Computed values

* Cu1 Ir2 Ti3 (space group P3̄m1): r²SCAN electronic density of states near the Fermi level (within about 0.2 eV) 0.716 states/eV per atom
* In1 Mo4 Ti1 (space group F4̄3m): r²SCAN VRH Poisson's ratio 0.335, longitudinal acoustic velocity (polycrystalline average) 5.696 km s⁻¹, transverse acoustic velocity vT in polycrystalline form 2.841 km s⁻¹, Debye temperature derived from elastic moduli 367.9 K
* gamma-titanium aluminide (space group P4/mmm): EAM (force field) stiffness matrix element C44 27.45 GPa, VRH Poisson's ratio 0.355, longitudinal acoustic velocity (polycrystalline average) 5.290 km s⁻¹, transverse acoustic velocity vT in polycrystalline form 2.511 km s⁻¹, Debye temperature derived from elastic moduli 324.6 K; vs observed: TiAl (γ, P4/mmm): Poisson's ratio = 0.238
* double perovskite Ba₂ZnMoO₆: r²SCAN enthalpy of formation -2.6 eV atom⁻¹